Calculations on oxygen vacancy in amorphous indium–zinc oxide (In:Zn atomic ratio 1:1) (3 sites averaged, 2 In and 1 Zn around the O site) with HSE06 (remark: a learned potential made the glass; not checked against measurements; the RPA puts such levels lower in energy; leaves out sites that trap nothing; some of its traps are shallow in r2SCAN, and may ionise in a larger cell) yield a trap depth E$_c$ − E$_t$ (2+/0) of -0.22 eV, a trap depth below E$_C$ of the (+2/0) level, after any downhill migration hop in each charge state of -0.26 eV and a trap depth of ε(+2/0) below the CBM, no hop between the two charge states of -0.02 eV. With ωB97M-V//ωB97X-D3(BJ), we obtain for gaseous ZrCl3 (name: zirconium trichloride) a vertical IE of 8.09 eV. Calculations on a B interstitial defect in zincblende Ge$_{0.5}$Si$_{0.5}$ (ordered structure, +1 charge state) with HSE06 (remark: from a small supercell, whose images affect the defect strongly) yield a minimum boron–silicon separation r$_{min}$ of 2.01 angstrom, a bond-stretching force constant k between B and its nearest Si neighbor of 8.8 eV/Å², a minimum boron–germanium separation r$_{min}$ of 2.14 angstrom, a bond-stretching force constant k between B and its nearest Ge neighbor of 6.5 eV/Å², a B–Ge distance (2nd to 4th nearest Ge atoms) of 2.34 angstrom and a radial force constant k$_r$ between B and each of the 2nd to 4th closest neighbouring Ge atoms of 2.0 eV/Å². Calculations on a pair of neutral V and W atoms in vacuum (lowest state identified, atoms colliding head-on, vs. initial relative kinetic energy) with scalar-relativistic CCSD(T) (remark: not checked against measurements; lacks spin-orbit coupling, which matters here) yield a minimum interatomic separation R$_{min}$ in a collision at 1 eV of 1.552 angstrom, a minimum interatomic separation R$_{min}$ in a collision at 3 eV of 1.499 angstrom, a minimum interatomic separation R$_{min}$ in a collision at 10 eV of 1.390 angstrom and a minimum interatomic separation R$_{min}$ in a collision at 30 eV of 1.241 angstrom. With r2SCAN+rVV10, we obtain for the etch step (*N)SiF3 + HF(g) + NH3(g) → *NH + NH3(g) + SiF4(g) (HF breaking the last Si-N back bond, with NH3 as the proton's relay; once the site has reacted with 2 HF) on β-Si$_3$N$_4$(0001) slab capped with 6.0 OH/nm² and 6.0 NH/nm² (1.50 nm² slab model) (remark: not checked against measurements; the surface is metastable, as it has a lower form) a reaction energy from separated reactants to separated products of -0.60 eV, a net energy change from separated reactants to separated products at the best site located of -0.72 eV, a reaction energy from separated reactants to adsorbed products of -1.62 eV and an energy cost of releasing both volatile products from the surface into the gas phase of 1.01 eV. Calculations on O on C's site next to Sn on C's site in C (space group Fd-3m) (charge -2) with r2SCAN (remark: such values missed their lab check) yield a C 1s XPS binding energy shift from the pristine host (initial-state approximation, one atom 1.9 Å away from the defect center) of -1.61 eV, an initial-state C 1s core-level binding-energy shift relative to the perfect crystal (single atom 2.0 Å from the defect center, lower value of the 2 inequivalent sites at that distance) of -4.36 eV, a C 1s BE shift vs. defect-free bulk in the initial-state approximation (single atom 2.0 Å from the defect centre, higher-valued of 2 environments at this distance) of -4.27 eV, a mean initial-state C 1s binding energy shift of 2 atoms at 2.4 Å from the defect centre, relative to the pristine crystal of -3.14 eV, an initial-state C 1s core-level binding-energy shift relative to the perfect crystal (single atom 2.5 Å from the defect center, lower value of the 2 inequivalent sites at that distance) of -1.72 eV and a C 1s BE shift vs. defect-free bulk in the initial-state approximation (single atom 2.5 Å from the defect centre, higher-valued of 2 environments at this distance) of -1.66 eV. With B2GP-PLYP-D3(BJ)//ωB97X-D3(BJ), we obtain for the gas-phase dissociation PS2 → PS + S (remark: not checked against measurements) an energy required to break the bond at T = 0 K of 3.15 eV. With LAK on r2SCAN geometries, we obtain for a Zn atom (bonded to 4 O at 1.93 to 2.09 Å) in a-InGaZnO$_4$ (quenched structure 7, no defects) (remark: such values missed their lab check; a learned potential made the glass) a C_Q (e²qQ/h) of ⁶⁷Zn of 17.9 MHz. With LAK on r2SCAN geometries, we obtain for an O vacancy holding one H (charge 0; as H on metal; the missing O was bonded to 1 In and 3 Ga; nearest metals Ga at 1.8 Å, Ga at 2.0 Å, Ga at 2.4 Å, In at 2.5 Å and Ga at 3.3 Å) in amorphous In-Ga-Zn-O (In:Ga:Zn = 1:4:1) (remark: not checked against measurements; a learned potential made the glass; this form is never the stable one in HSE06) an overall ESR hyperfine broadening from In, Ga and H nuclei (standard deviation σ) of 99.7 mT, an rms width of the whole ESR spectrum from In, Ga and H hyperfine coupling with the dominant nucleus omitted of 18.0 mT and a participation ratio (PR) of the spin density as a fraction of a roughly 170-atom cell of 0.034. Calculations on a freestanding anatase (I41/amd) TiO$_2$ (001) slab with 6 cation layers (2×2 cell, with 3 × (O replaced by 2 F) on each face per 57 Å² cell) with r2SCAN+rVV10 (remark: not checked against measurements) yield an average bond length of 3-fold coordinated surface O of 1.96 angstrom and an average Bader charge of 3-fold coordinated surface O of -1.18 e. Calculations on an O vacancy near the interface of amorphous HfO$_2$ on monolayer WS$_2$ (5.2 Å from interface 1 in a-HfO$_2$, coordinated by 4 Hf) with HSE06+D3(BJ) (remark: one site in one model) yield a M$_{tot}$ (spin) for charge state +1 of 1 μB, a minimum Hf–Hf distance across the vacancy (q = +1) of 3.34 angstrom and a largest atomic Hirshfeld spin population, on Hf, charge state +1 of 0.24 μB. With ωB97M-V//r2SCAN+rVV10, we obtain for HCl adsorbed on GaAs(100)-(2×2), ending in As-S pairs (molecularly adsorbed at 0.78 per nm²) (remark: not checked against measurements) an adsorption energy E$_{ads}$ (negative = exothermic) of -0.35 eV.